DFT results

- the gas-phase reaction Zr(NMe2)3(NiPr2) → Zr(NHiPr)(NMe2)3 + propene: PBE0-D3(BJ) magnitude of the imaginary vibrational frequency at the first-order saddle point 1164 cm⁻¹, breaking C-H bond length in the transition state 1.631 angstrom, breaking N-C bond length in the transition state 1.526 angstrom, N-H distance of the forming bond at the TS 1.176 angstrom
- model SiOCH: methylated a-SiO2, 2.8 Si-CH3 nm⁻², 1.4 OH nm⁻², reaction benzaldehyde → C7H6O(CH3)* (in which the surface's Si-C bond parts, with what it took from the surface in brackets), 1.45 nm² surface unit cell: r2SCAN+rVV10 (remark: not checked against measurements; one patch of a glass that a learned potential made; the slab may have a lower form) E(adsorbed products) − E(separated reactants) -1.71 eV
- α-Al2O3 (R-3c), C on O's site, charge +4, C relaxed off the site, like an interstitial beside a vacancy, no free-carrier scattering, 1e20 defects/cm³: HSE06 (partly with r2SCAN force constants) + T-matrix and Boltzmann transport (remark: the same calculation in r2SCAN missed its lab check on dopants that give free carriers; the defect's scattering is probably a little low) average phonon-defect scattering rate at 2 THz 3.4 ns⁻¹, average phonon-defect scattering rate at 3 THz 23 ns⁻¹, average phonon-defect scattering rate at 4 THz 120 ns⁻¹, average phonon-defect scattering rate at 6 THz 370 ns⁻¹, average phonon-defect scattering rate at 8 THz 320 ns⁻¹, average phonon-defect scattering rate at 12 THz 300 ns⁻¹
- the gas-phase dissociative ionization e⁻ + ICN → CN + I⁺ + 2 e⁻, parent molecule: cyanogen iodide: CCSD(T)//ωB97X-D3(BJ) E_th (thermochemical, 0 K) 13.51 eV
- gaseous IrCl2Br2, name: dibromodichloroiridium: ωB97M-V without VV10//ωB97X-D3(BJ) (remark: not checked against measurements; a ground state's spin is unsure) rotationally averaged electronic polarisability in the static limit 18.1 Å3
- silicon (Si), As_{Si}–As_{Si} center, lowest-energy configuration for each charge state: HSEsol lowest eigenvalue of the elastic dipole tensor in charge state 0 (positive for lattice expansion) 0.1 eV, second-largest principal component of the elastic dipole tensor for charge state 0 (positive if the defect expands the lattice) 0.1 eV, elastic dipole tensor, max. principal value (q = 0, > 0 for expansion) 8.5 eV
- transition state of the gas-phase oxygen transfer Ni(CO)3 + N2O → NiO(CO)3 + N2, triplet pathway: ωB97X-D3(BJ) N-O distance (breaking bond) 1.23 angstrom, N-O Mayer bond order (breaking bond) 1.56, r(Ni–O) for the bond being formed 3.35 angstrom, forming-bond Ni-O Mayer BO 0.04
- single Al atom on free-standing ML h-BN with an N-rich 5-7 tilt grain boundary (N-N bonds, misorientation 21.8°), at the site where it settles coming from above, 96 atoms per repeat unit of the sheet: r2SCAN+rVV10 (remark: the cell has a second, opposite boundary) energy of the highest occupied state referenced to the atom-side vacuum level -3.07 eV, absolute LUMO level on the vacuum scale, atom side -2.23 eV
- a single Au adatom at a close-packed step of Mo(110): transition-state theory on RPBE with r2SCAN+rVV10's prefactor (remark: the same calculation in r2SCAN+rVV10 missed its lab check on barriers) k_edge per path for hopping along the step foot (T = 25 °C) 5.9e+08 s⁻¹, k_edge per path for hopping along the step foot (T = 100 °C) 2.7e+09 s⁻¹, k_edge per path for hopping along the step foot (T = 250 °C) 1.5e+10 s⁻¹, k_edge per path for hopping along the step foot (T = 400 °C) 4e+10 s⁻¹
- beta-gallium oxide (C2/m), B_{Ga}, B replacing tetrahedral Ga, relaxed off-site geometry, charge state 0: hybrid DFT (HSE06) on-site IFC of B (softest axis) 13.1 eV/Å², on-site IFC of B (intermediate axis) 41.8 eV/Å², largest eigenvalue of the on-site force-constant matrix of B 44.5 eV/Å²
- polar orthorhombic hafnium oxide (Pca21), F_{i}, in the most stable geometry along its diffusion pathway: hybrid DFT (HSE06) (remark: not checked against measurements) lowest principal elastic dipole moment at charge -1 and E_F = E_v (positive sign: defect expands the lattice) 2.9 eV, middle principal elastic dipole moment at charge -1, Fermi level at VBM (sign convention: positive expands the crystal) 7.1 eV, largest principal elastic dipole component, q = -1, Fermi level referenced to and set at the VBM (positive sign for lattice dilation) 16.5 eV
- reduced-density amorphous InGaZnO4 (ρ = 5.24 g cm⁻³), Zn atom (neighbours O at 1.93, 1.95 and 1.99 Å; H at 1.72 Å; nearest metal Zn at 2.85 Å; 1.72 Å from the defect) at an O vacancy holding one H (charge -1; as H on metal; the missing O was bonded to 2 In and 2 Zn; nearest metals Zn at 2.1 Å, In at 2.2 Å, In at 2.3 Å, Zn at 2.3 Å and Ga at 3.4 Å): HSE06 on r2SCAN geometries (remark: such values missed their lab check; a learned potential made the glass; it may ionize in a larger cell; metals trap two of the electrons, and in HSE06 such forms are almost never as stable as charge +1) zinc-67 quadrupolar coupling C_Q 16.7 MHz, electric-field-gradient (EFG) asymmetry η 0.82
- InPd3 (Pm-3m): RPBE + Boltzmann transport with electron-phonon scattering (remark: the same calculation in r2SCAN missed its lab check) phonon-limited electrical resistivity at 295 K 12.2 μΩ·cm, EMFP at 295 K (ρλ product / phonon-limited resistivity) 8.55 nm
- bare (100) face of TiN, 2,2,6,6-tetramethyl-3,5-heptanedione (enol) adsorbed, 1.78 nm² slab cell, gas phase at 10 Pa: transition-state theory on rev-vdW-DF2//r2SCAN+rVV10 (remark: not checked against measurements) log10 of the equilibrium site occupancy (fraction of sites) by the intact molecule at 250 °C, neglecting reactions 0.0
- amorphous In-Ga-Zn oxide (In:Ga:Zn = 2:2:1), O atom (bonded to 1 In and 2 Ga; 3.42 Å from the defect) at interstitial H (charge -1; as H on metal; nearest metals In at 1.9 Å, In at 2.0 Å, In at 2.2 Å, Zn at 2.9 Å and Ga at 3.2 Å): HSE06 on r2SCAN geometries (remark: such values missed their lab check; a learned potential made the glass; usually not the lowest form at this charge) NQCC C_Q for ¹⁷O 5.94 MHz
- amorphous In-Ga-Zn-O (In:Ga:Zn = 5:1:3), O atom (neighbours In at 2.11 Å (which has 5 O), In at 2.15 Å (6 O), In at 2.31 Å (6 O)), defect-free, melt-quenched sample 1, broadened by 1 eV, energy scale aligned to the experimental peak of ZnO: r2SCAN with half a core hole (remark: not checked against measurements; a learned potential made the glass) peak absorption cross section at the oxygen K edge (1st peak out of 2) 1.09 Mb, O K-edge XANES peak height (absolute cross section, 2nd of 2 peaks) 1.01 Mb
- O-site N in amorphous In-Ga mixed oxide ([In]:[Ga] = 1:2), O site, first coordination shell in the undefected structure: 3 Ga at 1.86, 1.87, 2.06 Å: HSE06 (relaxed in HSE06) (remark: a learned potential made the glass; not checked against measurements, and a related check on crystals missed; one site in one model) effective correlation energy U_eff 0.18 eV
- HCOO adsorbed on Ru(0001) precovered with 1.3 (EtCp) per nm², 1.59 nm² cell: RPBE//rev-vdW-DF2 (remark: the same calculation in rev-vdW-DF2 missed its lab check on clean surfaces) formation energy E_f with respect to gaseous H2O, CH4 and H2 1.64 eV
- gas-phase AgCl⁺ production via e⁻ + AgCl(CO) → AgCl⁺ + CO + 2e⁻: ωB97M-V//ωB97X-D3(BJ) (remark: not checked against measurements) E_th (thermochemical, 0 K) 10.82 eV
- gaseous SnCl2(OMe2)⁻, doublet, in loosely held pieces, anion of: dichloro(dimethyl ether)tin: ωB97X-D3(BJ) distance between the closest pair of tin and chlorine atoms 2.479 angstrom, Sn-O internuclear distance 4.982 angstrom
- gas-phase ion-pair formation e⁻ + Zn(tBu) → Zn⁺ + tBu⁻ + e⁻: PBE0-D3(BJ)//ωB97X-D3(BJ) (remark: not checked against measurements) E_th (thermochemical, 0 K) 9.77 eV
- amorphous form of In2O3, O atom (neighbours In at 2.08 Å (which has 5 O), In at 2.11 Å (5 O), In at 2.24 Å (6 O), In at 2.29 Å (7 O); 2.52 Å from the defect) at interstitial H (charge -1; as H on metal; nearest metals In at 1.9 Å, In at 2.0 Å, In at 2.8 Å, In at 2.8 Å and In at 3.3 Å): HSE06 on r2SCAN geometries (remark: such values missed their lab check; a learned potential made the glass; usually not the lowest form at this charge; the sign means little, as η is near 1) NQCC C_Q for ¹⁷O -2.37 MHz, electric-field-gradient (EFG) asymmetry η 0.95
- Σ3 (112) symmetric tilt grain boundary about the [1-10] axis in CsCl-type NiAl, with W substituting for Al, solute coverage of 1.24 nm⁻²: r2SCAN + Landauer transport (remark: this method missed its lab check on pure metals' clean boundaries; may not be converged) added area-specific resistance vs. the undoped boundary 0.29 fΩ m², RA 0.581 fΩ m², mean electron reflection probability 37.8 %, area-normalised Landauer conductance, G/A 0.6509 ×10¹⁵ S/m²
- β-Si3N4(0001) with 6.0 OH and 6.0 NH per nm², reaction O-H* + HfCp2Cl2 → O-Hf(C5H5)Cl2* + CpH (HfCp2Cl2 = dichlorobis(cyclopentadienyl)hafnium), 1.50 nm² cell, gas at 10 Pa: transition-state theory on r2SCAN+rVV10 (remark: this method missed its lab check on sticking probabilities; the slab has a lower form; with estimated vibrations) log10 of the pre-exponential factor for the reaction from the adsorbed state in s⁻¹ at 250 °C 12.9, log10 of the forward rate constant from the adsorbed state (s⁻¹) at 250 °C -2.3